Calculated properties

C$_{2}$N$_{4}$O$_{4}$Te$_{3}$ in C2/c, +2% uniaxial strain along [100] | rVV10 | strain energy per atom: 0.722 meV/atom | tension-positive uniaxial stress: 0.679 GPa
Pb$_{2}$GeSiP$_{4}$ in I$\bar{4}$ | DFT (PBEsol) | formation energy: 0.04 eV atom⁻¹
MoCo$_{3}$NiSi$_{7}$ in Pmm2 | PET-OMat-S (machine-learned potential) | atomic volume: 13.3 Å³/atom
NaIn2Cl3 in Immm | DFT-LDA (remark: doubtful) | hole conductivity effective mass (directional harmonic mean): 0.580 m_0
Pb$_{7}$SnS$_{6}$Se$_{2}$ in P2/m | DFT-LDA (remark: doubtful: it includes the strain energy of another functional's geometry) | formation energy: -0.65 eV atom⁻¹
Zn$_{2}$SnGeN$_{4}$ in Pmn2$_{1}$, +0.75% biaxial strain in the (010) plane | DFT (PBEsol) | m$_{e}$*: 0.09 m_0
Ir5CoAl4 in P4/mmm | MACE-MPA-0 (machine-learned potential) | atomic volume: 13.5 Å³/atom
V$_{3}$IrN in Pm$\bar{3}$m | DFT (PBEsol) | D(E) averaged from about 0.2 eV below to about 0.2 eV above E$_{F}$: 0.786 states/eV per atom
Ta$_{2}$NbWSe$_{8}$ in Pmm2 | r2SCAN+rVV10 | atomic volume: 22.0 Å³/atom
Ge$_{3}$Si$_{2}$C in Cm, -2% biaxial strain in the (001) plane | DFT (PBEsol) | D(E) averaged from about 0.2 eV below to about 0.2 eV above E$_{F}$: 0.127 states/eV per atom | strain energy per atom: 9.013 meV/atom | average of the two in-plane principal stresses (tension taken as positive): -3.948 GPa
KNaBeGeI$_{6}$ in R3 | DFT (r2SCAN) | hole conductivity effective mass (directional harmonic mean): 2.197 m_0
Sn$_{2}$Cd$_{2}$SeTe$_{3}$ in P3m1 | MVS | calculated band gap E$_{g}$: 0.69 eV
Ti$_{2}$MnAu$_{9}$ in P4/mmm | DFT (r2SCAN) | D(E) averaged from about 0.4 eV below to about 0.4 eV above E$_{F}$: 0.704 states/eV per atom | DOS spin polarization near E$_{F}$: 23.38 % | maximum local spin moment: 4.494 μ_B
Fe$_{2}$P$_{2}$O$_{7}$ in C2/m, +0.5% uniaxial strain along [010] | hybrid DFT (HSE06) | net spin moment: 0.73 μB per atom
C$_{5}$H$_{5}$BO$_{4}$ in P2$_{1}$/c, -2.4% biaxial strain in the (001) plane | vdW-DF | hole conductivity effective mass (directional harmonic mean): 2.350 m_0
La$_{2}$PbSnO$_{6}$ in R3 | hybrid DFT (HSE06) | E$_{onset}$ (α = 10 μm⁻¹): 4.252 eV | optical reflectivity at a wavelength of 589 nm: 12.38 % | index of refraction at 589 nm: 2.086 | extinction coefficient k at 589 nm: 0.000 | index of refraction at 193 nm: 2.304 | extinction coefficient k at 193 nm: 0.759